With DFT-HSE06, we obtain for RbAuF6 (space group R-3) (biaxially strained by +0.5% in the (0001) plane) a calculated band gap of 4.6 eV.
With PET-MAD-S 1.6 (machine-learned potential), we obtain for Cs2GeCl2At2 (space group I4/mmm) an elastic constant C44 of 2.00 GPa and a Poisson's ratio (Hill average) of 0.318.
Calculations on HfPdAu (space group I4mm) (in the unit cell of HfPdCu) with PET-OMat-S (machine-learned potential) yield an elastic constant C44 of 99.55 GPa and a Poisson's ratio (Hill average) of 0.370.
With PBEsol+D3(BJ), we obtain for zincblende BeS (space group F-43m) a hole mass (harmonic mean over directions) of 0.446 m_e.
With PBEsol+DMFT, we obtain for MnFe2Co (space group I4/mmm) a largest lasting moment of a d shell in the paramagnet of 1.144 μB, a largest instantaneous moment of a d shell of 2.360 μB and a mass enhancement of the quasiparticles of 2.197.
Calculations on K2BaSnI6 (space group R3) (at a pressure of 2 GPa) with DFT-r2SCAN (remark: doubtful) yield a hole mass (harmonic mean over directions) of 2.106 m_e.
With DFT-HSE06, we obtain for Au3Zn8 (space group C2/m) a formation energy of -0.2 eV per atom.
With DFT-PBEsol, we obtain for CoPtNi6 (space group P-6m2) a transverse speed of sound in a polycrystal of 2.757 km/s and an elastic Debye temperature of 413.1 K.
Calculations on In6AlN3As4 (space group R3m) with DFT-HSE06 (remark: doubtful: it includes the strain energy of another functional's geometry) yield a formation energy of 0.2 eV per atom.
With r2SCAN+rVV10, we obtain for Cs2FeF5 (space group P4/mmm) a volume of 21 Å³ per atom.
Calculations on BaMoSe3 (space group P63/mmc) (at a pressure of 1 GPa) with DFT-PBEsol yield a calculated band gap of 0.0 eV.
Calculations on SnPtO4 (space group Cmmm) with r2SCAN+D3(BJ) yield a volume of 11 Å³ per atom.